Crystal  Space group  System  Theory  Remark  Work function φ [eV]
(11-20)-oriented FePd3 surface  R-3m  slab thickness = 6.8 Å  hybrid DFT (HSE06)  doubtful: the cells may be in different spin or electronic states, so their differences needn't come from the stated change  4.4